β-Ga2O3 (C2/m), vanadium (V, which isn't a vacancy) on Ga's site, charge +1, spin 1/2, on the Ga site with 6 O at a mean 2.00 Å, about Cs symmetry, nucleus: Ga with 6 O at 1.92 to 2.15 Å, 3.15 Å from the atom with the most spin, mean of 2 alike by DD-PBE0 on HSE06 geometries (remark: the isotropic part lacks core polarization) → isotropic hf interaction constant a of ⁶⁹Ga 5.22 MHz, Ga-69 dipolar hyperfine constant A$_{dip}$ (A∥ = A$_{iso}$ + 2A_dip) 0.59 MHz